First-principles data

At the r2SCAN+rVV10 level, a shorted FeCAP made of (111)-oriented Pca21 ZrO$_2$ and Ru(0001) electrodes (6 cation planes thick, hcp Ru strained to fit the film, abrupt single-domain model, polarization counted from cubic fluorite, with 1/2 O added and 1/2 H added for each outermost cation at its top interface, polarized away from the top interface, at the interface that the polarization points away from) (remark: not checked against measurements) shows an area-normalised count of contacts from film zirconium to electrode ruthenium of 17.5 per nm², a length of the shortest contact between zirconium in the film and ruthenium in the electrode of 3.46 Å and an average Zr(film)–Ru(electrode) contact distance of 3.71 Å.